Calculated properties

[DFT-LDA] CaZn2 (P63/mmc), Ga at the Zn position (6-fold site), substitution level 1/24: density of states within about 0.4 eV of the Fermi level = 0.452 states/eV per atom
[GGA-PBEsol] FePtNi6 (P-6m2): volume = 11.2 Å³ per atom
[DFT-LDA] Ca2AuN (Cmcm), (110) facet, thickness t = 3.4 Å: electron affinity = 2.34 eV
[r2SCAN meta-GGA] Ga3Al2N2P3 (Cm), (010) facet, thickness t = 3.6 Å: theoretical band gap = 2.74 eV
[HSE06 hybrid DFT] TiNb5Ni9 (Cm): theoretical band gap = 0.00 eV
[MS-PBEl] YAsTe (P4/nmm), neutral Y-on-Te antisite, 48-atom cell, from the pure elements (remark: doubtful: it includes the strain energy of another functional's geometry): formation energy = 1.14 eV
[r2SCAN+SOC] Ba2ZnGa4Ge3 (P-4m2), neutral Ba vacancy, periodic cell with 30 atoms: density of states within about 0.4 eV of the Fermi level = 0.299 states/eV per atom
[mBEEF] MgAgAs-type LuPtSb, Pb at the Sb position, substitution level 1/8: substitution energy = 0.97 eV
[r2SCAN meta-GGA] MgZn2S2Te (P3m1), neutral Mg vacancy, 54-atom simulation cell, with respect to the elemental phases: formation energy = 4.47 eV
[r2SCAN meta-GGA] Cr3Pd (Pm-3n): bulk modulus = 257 GPa
[HSE06 hybrid DFT] Ba4Au3Al (Pmm2), neutral Al vacancy, 32-atom simulation cell, with respect to the elemental phases (remark: doubtful: it includes the strain energy of another functional's geometry): formation energy = 0.27 eV
[r2SCAN meta-GGA] PtAu3, thin film exposing the (11-20) face, ≈7-Å-thick layer, film plane {110} in the underlying cubic frame, outermost Au exchanged for Li (remark: doubtful): density of states within about 0.2 eV of the Fermi level = 0.382 states/eV per atom